{"compound": "InRuLa3", "space_group": "#194", "system": "(10-10) surface, 19.5-Å-thick slab", "method": "HSEsol", "density of states within about 0.2 eV of the Fermi level [states/eV per atom]": 0.503}
{"compound": "AgNaF2", "space_group": "#12", "system": "(100) surface, 5.4-Å-thick slab", "method": "HSEsol", "calculated smallest direct gap [eV]": 4.415}
{"compound": "Y8Ge3PS4", "space_group": "R-3m", "system": "neutral S-on-Ge antisite, 32-atom cell, from the pure elements", "method": "optPBE-vdW", "remark": "doubtful: it includes the strain energy of another functional's geometry", "formation energy [eV]": -2.68}
{"compound": "PdNi4", "system": "(110) film, about 8 Å thick ({210} on the underlying cubic axes), with Pt for the outermost Ni", "method": "HSEsol", "density of states within about 0.2 eV of the Fermi level [states/eV per atom]": 0.236, "spin polarisation near the Fermi level [%]": 8.79, "largest spin moment on one atom [μB]": 1.362}
{"compound": "2H-SnS2", "space_group": "#164", "system": "Li-for-Sn substitution (LiSn), x_Li = 16.7%", "method": "TASK", "net spin moment of the cell [μB]": 3, "largest spin moment on one atom [μB]": 0.286}
{"compound": "Hg2CdS3", "space_group": "#44", "system": "(100) surface, 6.2-Å-thick slab", "method": "PBEsol", "electron affinity [eV]": 4.50}
{"compound": "VRh2Ga", "space_group": "I4/mmm", "system": "(100) surface, 7.8 Å film", "method": "PBEsol", "magnetic moment [μB per atom]": 0.12}
{"compound": "Sn2Pb2S3Se", "space_group": "#99", "method": "PBEsol", "lowest optical phonon at the zone centre (negative if imaginary) [cm⁻¹]": -39.92}
{"compound": "Ge3C2", "space_group": "#44", "method": "LDA", "calculated band gap [eV]": 0.00}
{"compound": "NbIr2Rh", "space_group": "P4/mmm", "system": "neutral Rh-on-Ir antisite, 32-atom cell, from the pure elements", "method": "r²SCAN", "formation energy [eV]": 0.13}
{"compound": "InZnNO", "space_group": "#26", "method": "SCAN+rVV10", "remark": "doubtful: it includes the strain energy of another functional's geometry", "formation energy [eV per atom]": -0.85}
{"compound": "TiBi2CaO6", "space_group": "#146", "system": "Cd-for-Bi substitution (CdBi) (3-fold site), site fraction 1/6", "method": "LDA", "remark": "doubtful: the moment doesn't fit the electron count, so bands are partly filled on this k-mesh", "net spin moment of the cell [μB]": 0.852, "largest spin moment on one atom [μB]": 0.115}
{"compound": "Ga4Ag8Sr", "space_group": "#2", "system": "In-for-Ag substitution (InAg) (10-fold site), site fraction 1/16", "method": "PBEsol", "density of states within about 0.4 eV of the Fermi level [states/eV per atom]": 0.305}
{"compound": "CaBa5", "space_group": "#38", "system": "(010) surface, 6.4-Å-thick slab", "method": "r²SCAN", "mean distance to the nearest neighbour [Å]": 4.270, "distance between the film's outermost nuclei [Å]": 4.858, "shortest distance between two atoms [Å]": 3.948}
{"compound": "Al3Pt2Sr2", "space_group": "#12", "system": "(001) surface, 19.4-Å-thick slab", "method": "r²SCAN", "work function [eV]": 3.27}
{"compound": "AlFeCo2", "space_group": "#225", "system": "Ge-for-Al substitution (GeAl), site fraction 1/8", "method": "LDA", "net spin moment of the cell [μB]": 39.48, "largest spin moment on one atom [μB]": 2.639}
{"compound": "kyanite (Al2SiO5)", "space_group": "P-1", "method": "MS-B86bl", "calculated widest gap near the Fermi level [eV]": 6.377, "calculated gap between filled and empty levels [eV]": 6.377, "experiment": "band gap = 9.4 eV (kyanite, 300 K, normal-incidence specular reflectance)"}
{"compound": "Mg2NaRbP2", "space_group": "#99", "system": "As-for-P substitution (AsP) (site 2 of 2), x_As = 12.5%", "method": "HSE06", "calculated widest gap near the Fermi level [eV]": 1.836, "calculated gap between filled and empty levels [eV]": 1.836}
{"compound": "Sc6PTe3Se2", "space_group": "C2/m", "system": "neutral Te-on-Se antisite, 36-atom cell", "method": "HSE06", "density of states within about 0.4 eV of the Fermi level [states/eV per atom]": 0.352}
{"compound": "Ca2Nb3O8", "space_group": "C2/m", "system": "neutral O vacancy (next to 2 Nb), 26-atom cell", "method": "PBEsol", "density of states within about 0.4 eV of the Fermi level [states/eV per atom]": 0.306}
{"compound": "ZnLi2Si", "space_group": "#194", "system": "(0001) surface, 4.1-Å-thick slab", "method": "MS-PBEl", "remark": "doubtful: it includes the strain energy of another functional's geometry", "surface energy [J/m²]": 0.40}
{"compound": "SnHgCu2Se4", "space_group": "#38", "method": "optB88-vdW", "density of states within about 0.4 eV of the Fermi level [states/eV per atom]": 0.325}
{"compound": "Cs2SrZn2Se4", "space_group": "C2/m", "system": "(110) surface, 12.2 Å film", "method": "PBEsol", "electron affinity [eV]": 2.98}
{"compound": "AlNiPtCo", "space_group": "#160", "system": "(11-20) surface, 5.4-Å-thick slab", "method": "HSE06", "magnetic moment [μB per atom]": 0.71}